Calculated properties

We ran hybrid DFT (HSE06) on an interstitial H₂ molecule in 4:1:1 amorphous In-Ga-Zn oxide (ratio In:Ga:Zn) (remark: a learned potential made the glass; not checked against measurements) and found that its standard deviation σ over sites neighbouring voids of the smallest energy barrier for H₂ to reach another site in one jump in the 0 charge state is 0.68 eV.
When an interstitial N₂ molecule in 2:3:1 amorphous In-Ga-Zn oxide (ratio In:Ga:Zn) is calculated with DD-PBE0 (remark: a learned potential made the glass; not checked against measurements; a lower hop is often missed; one hop doesn't show how mobile it is), the standard deviation σ over sites neighbouring voids of the smallest energy barrier for N₂ to reach another site in one jump in the 0 charge state is 0.73 eV.
When an interstitial N2 molecule in amorphous InGaZnO4 is calculated with hybrid DFT (HSE06) (remark: a learned potential made the glass; not checked against measurements; a lower hop is often missed; one hop doesn't show how mobile it is), the standard deviation σ over sites neighbouring voids of the smallest energy barrier for N₂ to reach another site in one jump in the 0 charge state is 0.90 eV.
When an interstitial O2 molecule in amorphous In-Ga-Zn oxide (In:Ga:Zn = 1:2:1) is calculated with HSE06 (relaxed in HSE06) (remark: a learned potential made the glass; not checked against measurements; it may sooner change its charge at most sites; a lower hop is often missed; one hop doesn't show how mobile it is; the sites that gave a value needn't be typical), the standard deviation σ over sites neighbouring voids of the smallest energy barrier for O₂ to reach another site in one jump in the 0 charge state is 1.02 eV.
When the N₂ interstitial in amorphous Ga-Zn oxide with a cation ratio of Ga:Zn = 1:2 is calculated with HISS (remark: a learned potential made the glass; not checked against measurements; a lower hop is often missed; one hop doesn't show how mobile it is), the standard deviation σ over sites neighbouring voids of the smallest energy barrier for N₂ to reach another site in one jump in the 0 charge state is 0.48 eV.